compound  symmetry  system  theory  remark  result
TiPtPd2  P4/mmm  on the lattice of HfPtPd2  DFT-r2SCAN  doubtful: the average over energy may be far from the value at the Fermi level itself, and can even change the other way  density of states within about 0.2 eV of the Fermi level 0.433 states/eV per atom; mean Fermi velocity 2.360 10⁵ m/s
Al1 Nb6 Sb1  Pm-3  -  TASK  -  density of states within about 0.2 eV of the Fermi level 1.190 states/eV per atom